DFT results

With r²SCAN+rVV10, we obtain for H₂O adsorbate on a bare m-HfO₂(001) slab (coverage 0.95 per nm², intact) (remark: the surface is metastable, as it has a lower form; at best metastable, as a reacted form is lower in r2SCAN+rVV10) a shortest adsorbate–surface O–Hf distance of 2.30 angstrom, a shortest O-H···O hydrogen bond length, from the adsorbate's H to the acceptor of 1.68 angstrom and a largest change in d(O–H) from the free to the adsorbed molecule of 0.051 angstrom.